compound, case, functional, remark, result
amorphous SiO2 with 4.1 OH/nm², "reaction O-H* + CCTBA → O-Co2(CO)6(C6H10·H)* (CCTBA = dicobalt hexacarbonyl tert-butylacetylene) at a full inhibitor layer of (dimethylamino)trimethylsilane (bound by SiMe3(NMe2) + H* → SiC3H9* + C2H7N; 2.8 per nm²), less one molecule per cell,, in-plane cell area 1.45 nm², pressure of the gas 10 Pa", transition-state theory on r²SCAN+rVV10, "not checked against measurements; no saddle was found; one patch of a glass that a learned potential made; the product can fall back, so it assumes a further step that takes 1 s; the products lie above the transition state; the slab has a lower form; with estimated vibrations", "log10 of net reaction events per site per second at 150 °C, disregarding competing reactions -28.6; log10 of net reaction events per site per second at 250 °C, disregarding competing reactions -26.3; log10 of net reaction events per site per second at 350 °C, disregarding competing reactions -24.7"
amorphous Al2O3 with 7.2 OH per nm², "reaction O-[C3H9Si]* + ZnEt2 → O-ZnEt* + [C3H9Si]Et (ZnEt2 = diethylzinc) at a full inhibitor layer of (dimethylamino)trimethylsilane (bound by SiMe3(NMe2) + H* → SiC3H9* + C2H7N; 2.7 per nm²), 1.11 nm² cell", optB88-vdW//r²SCAN+rVV10, not checked against measurements; one patch of a glass that a learned potential made; the slab has a lower form, "transition-state level, with the zero of energy at the separated reactants 1.27 eV; ΔE‡ (from the adsorbed state) 2.15 eV; E(adsorbed products) − E(separated reactants) -0.38 eV; ΔEr for non-interacting reactants going to non-interacting products 0.45 eV"
amorphous HfO2 with 6.7 OH/nm², "reaction O-H* + SiH3(nBu) → O-SiH2(nBu)* + H2 (SiH3(nBu) = butylsilane), in-plane cell area 1.19 nm², pressure of the gas 10 Pa", transition-state theory on HSE06-D3(BJ)//r²SCAN+rVV10, r2SCAN+rVV10 missed its lab check on sticking probabilities; a lower path may exist; one patch of a glass that a learned potential made, "log10 of net reaction events per site per second at 150 °C, disregarding competing reactions -4.0; log10 of net reaction events per site per second at 250 °C, disregarding competing reactions -3.6; log10 of net reaction events per site per second at 350 °C, disregarding competing reactions -3.4; log10 of net reaction events per site per second at 450 °C, disregarding competing reactions -3.2"
"bare cubic TaN(100), distorted", "full inhibitor layer of pyridine (bound by pyridine → C5H4N* + ½ H2), 1.54 nm² cell, 5.2 molecules per nm²", optB88-vdW//r²SCAN+rVV10, r2SCAN+rVV10 missed its lab check on layers' densities and losses; its electronic state is in doubt; r2SCAN+rVV10's magnetism here may be an artefact, "mean reaction energy, ΔE_rxn, per molecule -1.81 eV"
bare TiN(100), "reaction [C6H6N]* + TiBr4 → Br* + [C6H6N]TiBr3 at a full inhibitor layer of aniline (bound by aniline → C6H6N* + ½ H2; 4.5 per nm²), 1.78 nm² cell, gas at 10 Pa", transition-state theory on r²SCAN+rVV10, not checked against measurements; other bonds change too; with estimated vibrations, base-10 logarithm of the reverse rate coefficient in s⁻¹ at 400 °C 4.3
amorphous TiO2 with 4.1 OH groups per square nanometer and the Mo(C6H6) adsorbate left when Mo(C6H6)2 reacts and C6H6 leaves, "reaction Mo(C6H6)* + H2 → MoH(C6H6)* + H* (with that H on an atom that held the fragment), supercell area of 1.46 nm²", r²SCAN+rVV10, not checked against measurements; one patch of a glass that a learned potential made; the precursor's own reaction is doubtful; the reference surface relaxed to a lower form, E(adsorbed products) − E(separated reactants) 0.48 eV
"wurtzite CoO(0001) with 5.7 bridging OH per nm² (a model of cobalt's native oxide), carrying the product of Ru(dmbd)(CO)3 → Ru(dmbd)(CO)2* + CO", "reaction Ru(dmbd)(CO)2* + H2 → RuH(CO)2(dmbd·H)*, in-plane cell area 1.40 nm², pressure of the gas 10 Pa", transition-state theory on HSE06-D3(BJ)//r²SCAN+rVV10, "not checked against measurements; the product can fall back, so it assumes a further step that takes 1 s", "log10 of net reaction events per site per second at 150 °C, disregarding competing reactions -12.3; log10 of net reaction events per site per second at 250 °C, disregarding competing reactions -9.6; log10 of net reaction events per site per second at 350 °C, disregarding competing reactions -9.1; log10 of net reaction events per site per second at 450 °C, disregarding competing reactions -9.2"
"amorphous MoO3 with 4.1 OH per nm² (a model of molybdenum's native oxide), carrying the product of O-H* + Ru(tmm)(CO)3 → O-Ru(CO)3(tmm·H)*", "reaction Ru(CO)3(tmm·H)* + H2 → Ru(CO)2(tmm·H)(H2)* + CO, 1.46 nm² cell", HSE06-D3(BJ)//r²SCAN+rVV10, not checked against measurements; one patch of a glass that a learned potential made, E(adsorbed products) − E(separated reactants) 0.64 eV; ΔEr for non-interacting reactants going to non-interacting products 0.92 eV; gaseous product desorption energy 0.28 eV
bare Cu(111), "reaction Ru(tmm)(CO)3 → Ru(tmm)(CO)2* + CO* (Ru(tmm)(CO)3 = tricarbonyl(trimethylenemethane)ruthenium) at a full inhibitor layer of p-toluidine (bound by toluidine → C7H8N* + ½ H2; 4.0 per nm²), less one molecule per cell,, 1.48 nm² cell, gas at 10 Pa", transition-state theory on rev-vdW-DF2//r²SCAN+rVV10, "not checked against measurements; from a constrained structure, not a true saddle; the inhibitors move aside, over an unknown barrier; the top may be a constrained point on the way into the layer; with estimated vibrations", "Arrhenius activation energy at 250 °C, relative to the adsorbed state 0.75 eV; log k (base 10, k in s⁻¹) for the surface reaction from the adsorbed state at 250 °C 4.8; base-10 logarithm of the reverse rate coefficient in s⁻¹ at 250 °C 5.2; log10 of the one-way (forward) rate per site in s⁻¹ at 250 °C, with no reverse reaction -4.4"
Cu2O(100) with 5.6 bridging OH per 100 Å² (model for the native oxide on copper), "bis(ethylcyclopentadienyl)ruthenium adsorbed on a full inhibitor layer of 3-hexyne (bound by hexyne + H* → C6H11*; 2.8 per nm²), less one molecule per cell,, in-plane cell area 1.43 nm², pressure of the gas 10 Pa", transition-state theory on rev-vdW-DF2//r²SCAN+rVV10, not checked against measurements; with estimated vibrations, "log10 θ_mol,eq (fractional, non-reactive) at 250 °C -6.2"
"amorphous Si3N4 with 4.3 NH2 and 4.3 NH per nm², carrying the product of RuCpEt(CO)2 → RuC9H10O2* (with new covalent bonds)", "reaction Ru(C5H5)Et(CO)2* + H2 → RuH(C5H5)(CO)2* + C2H6, 1.16 nm² cell", optB88-vdW//r²SCAN+rVV10, "not checked against measurements; a higher saddle may lie on the way; an approximate top, which may be no true saddle; its edge-sharing tetrahedra may be unusually reactive; one patch of a glass that a learned potential made; the reference surface relaxed to a lower form; the slab has a lower form", "transition-state level, with the zero of energy at the separated reactants 1.72 eV"
"Si(100)-(2×1), with one H on each dimer atom, carrying the product of Ru(PhEt)(Et-chd) → Ru(PhEt)* + Et-chd", "reaction RuH(PhEt)* + H2 → RuH2(PhEt·H)*, 1.18 nm² cell", HSE06-D3(BJ)//r²SCAN+rVV10, not checked against measurements; the path runs on past a lower product; the precursor's own reaction is doubtful, E(adsorbed products) − E(separated reactants) 0.94 eV
amorphous WO3 with 4.1 × 10¹⁴ OH/cm² (model of W native oxide), "reaction O-H* + MoCl5 → O-MoCl4* + HCl at a full inhibitor layer of ethanol (bound by EtOH + OH* → C2H5O* + H2O; 3.4 per nm²), less one molecule per cell,, supercell area of 1.46 nm²", HSE06-D3(BJ)//r²SCAN+rVV10, "not checked against measurements; a lower path may exist; from a constrained structure, not a true saddle; one patch of a glass that a learned potential made; the products lie above the transition state", "transition-state level, with the zero of energy at the separated reactants 0.10 eV; shift of the transition-state energy by the inhibitor, inhibited less uninhibited surface, each at its best site 0.35 eV"
product state of O-H* + MoOF4 → O-MoOF3* + HF on hydroxylated monoclinic ZrO2(-111) (4.5 bridging OH nm⁻²), "reaction MoOF3* + H2 → MoHOF2* + HF, in-plane cell area 1.33 nm², pressure of the gas 10 Pa", transition-state theory on r²SCAN+rVV10, not checked against measurements; includes a rearrangement of the surface; the saddle may be that of another motion, "Arrhenius activation energy at 250 °C, relative to the adsorbed state 1.38 eV; log10(ν / s⁻¹) of the reaction out of the adsorbed state at 250 °C 12.3; log k (base 10, k in s⁻¹) for the surface reaction from the adsorbed state at 250 °C -1.0"
bare molybdenum(110), "MoO2Cl2 adsorbed on a full inhibitor layer of acetylacetone (enol) (bound by Hacac → C5H7O2* + ½ H2; 3.3 per nm²), less one molecule per cell,, supercell area of 1.54 nm²", r²SCAN+rVV10, -, shortest Mo–Mo distance between the molecule and the surface 2.64 Å
bare tungsten(110), "dimethylbis(methylcyclopentadienyl)hafnium adsorbed on a full inhibitor layer of acetic acid (bound by AcOH → C2H3O2* + ½ H2; 7.4 per nm²), supercell area of 1.48 nm²", optB88-vdW//r²SCAN+rVV10, not checked against measurements; its electronic state is in doubt, "molecular E_ads, negative for exothermic adsorption -0.62 eV"